N8 Si5 Ti1 in #82
functional: DFT-PBEsol
density: 3.533 g/cm³
mean distance to the nearest neighbour: 1.754 Å
lattice constant a: 6.565 Å
lattice constant c: 6.552 Å
mean distance from the Ti site to its 4 nearest neighbours: 1.881 Å

Mo1 N2 Ti1 in #174
functional: PET-OMat-S (machine-learned potential)
formation energy: -0.93 eV per atom

Al1 Ga1 In4 S6, atomically thin sheet
functional: HSE06@PBE
theoretical band gap: 2.98 eV

N1 W1 in #187, on the lattice of NbN
functional: PET-OMat-S (machine-learned potential)
shear modulus (Hill average): 88.32 GPa
Young's modulus (Hill average): 237.8 GPa
elastic constant C11: 416.6 GPa
elastic constant C12: 119.3 GPa
elastic constant C13: 201.7 GPa
elastic constant C33: 475.0 GPa
measured: unstrained N1 W1 (phase not stated): Young's modulus = 390 GPa (single crystal)

Cs2 F6 Th1 in #189
functional: LAK
mean electron effective mass: 1.22 electron masses

Hf1 O8 Si2 Zr1 in #119, +0.8% biaxial strain in the (001) plane
functional: DFT-PBE
remark: doubtful
mean electron effective mass: 2.30 electron masses

Co8 Nb3 Ta1 in #115
functional: MACE-MPA-0 (machine-learned potential)
lowest optical phonon at the zone centre (negative if imaginary): 66.06 cm⁻¹

Cu1 H2 Na1 Se2 in #5
functional: DFT-r2SCAN
remark: doubtful: it relaxed to a cell whose proportions differ from the given one's by over 8%; without LO-TO splitting
highest zone-center phonon frequency: 2284 cm⁻¹

Co12 Nb1 Ti3 in #65, at 10 GPa
functional: vdW-DF-C09
density of states within about 0.4 eV of the Fermi level: 1.185 states/eV per atom

Mg5 O7 Sn2 in #12
functional: PBE+D3(BJ)
remark: doubtful
mean electron effective mass: 0.42 electron masses

Al1 As2 B1 in #187
functional: PBE+D3(BJ)
remark: doubtful
lowest optical phonon at the zone centre (negative if imaginary): -229.4 cm⁻¹

Ni1 Si2 Ti1 in #123, +3% biaxial strain in the (001) plane, other dimensions held
functional: DFT-r2SCAN
density of states within about 0.2 eV of the Fermi level: 0.461 states/eV per atom
energy relative to the unstrained cell: 24.67 meV/atom
mean in-plane stress, positive in tension: 9.906 GPa